Formula; Symmetry; Case; Method; Remark; Result
monoclinic zirconia; -; Si interstitial (Si_i); r²SCAN with HSE06 band edges; a lower state may be missing; "zero-phonon transition energy for hole capture by the q = 0 defect 4.16 eV; E_rel (h⁺ capture at q = 0) 1.20 eV; mean phonon energy ħω for hole capture at q = 0 58 meV; classical barrier ΔEb for non-radiative hole capture in the 0 charge state 1.82 eV; free-to-bound emission linewidth at 300 K (hole capture in charge state 0) 0.69 eV"
zinc-blende GaSb; F-43m; Mo on Ga's site; r²SCAN+rVV10 with HSE06 band edges; -; maximum stable charge state 1 e
D022 VNi3; -; -; PBEsol + Boltzmann transport; the same calculation in r2SCAN missed its lab check; "EMFP at 295 K, ∥ a (ρλ product / phonon-limited resistivity) 8.48 nm; λc at 295 K, electron mean free path from (ρλ)_c/ρph,c 8.49 nm; current-weighted electron mean free path along the a axis at 295 K 9.41 nm; electron mean free path along [001], weighted by contribution to the current, at 295 K 9.47 nm"
the gas-phase ion-pair formation e⁻ + SiH(NCO) → Si(NCO)⁺ + H⁻ + e⁻; -; -; PBE0-D3(BJ)//ωB97X-D3(BJ); not checked against measurements; minimum energy thermochemically required for the reaction at 0 K 9.41 eV
gaseous ZnF(NH2)⁺; -; doublet, cation of: amidofluorozinc; ωB97X-D3(BJ); -; "Zn Hirshfeld charge 0.86 e; F Hirshfeld charge -0.30 e; net charge on the amido ligand from Hirshfeld population analysis 0.43 e; net Hirshfeld spin population at the Zn site 0.04; net Hirshfeld spin population at the F site 0.00; net spin population on the amido moiety in the Hirshfeld scheme 0.95"
amorphous InGaZnO4 (cooled at 270 K/ps); -; "In atom (bonded to 6 O; 3.83 Å from the defect) at an O vacancy holding one H (charge +1; as H on metal; the missing O was bonded to 1 In, 1 Ga and 2 Zn; nearest metals Ga at 1.9 Å, Zn at 2.0 Å, In at 2.1 Å, Zn at 2.6 Å and Ga at 3.5 Å)"; LAK on r²SCAN geometries; "such values missed their lab check, which had only other elements; a learned potential made the glass"; ¹¹⁵In nuclear quadrupole coupling constant (C_Q) -217 MHz
bare W(110); -; "reaction [CH3O3S]* + MoCl5 → Cl* + [CH3O3S]MoCl4* at a full inhibitor layer of methanesulfonic acid (bound by MeSO3H → CH3SO3* + ½ H2; 6.1 per nm²), less one molecule per cell,, 1.48 nm² cell"; r²SCAN+rVV10; "not checked against measurements; the reference layer relaxed to a lower form"; "ETS − E(separated reactants) -0.18 eV; barrier height measured from the adsorbed state 2.18 eV; adsorbed-product state energy with respect to the isolated reactants -0.69 eV"
gaseous IrS⁻; -; anion of: iridium monosulfide; ωB97M-V//ωB97X-D3(BJ); -; 2S+1 (ground state) 3